Ga4Al3As7 [P1], neutral As-on-Ga antisite (site 2 of 2), 42-atom cell, from the pure elements
functional: rev-vdW-DF2
remark: doubtful: it includes the strain energy of another functional's geometry
defect formation energy: 1.99 eV

In5GaN6 [P2, monoclinic], Va(N)^{0} (next to 4 In), 24-atom host supercell, chemical potentials taken from the elemental phases
functional: PET-OMat-S+D3(BJ) (machine-learned potential)
defect formation energy: 1.19 eV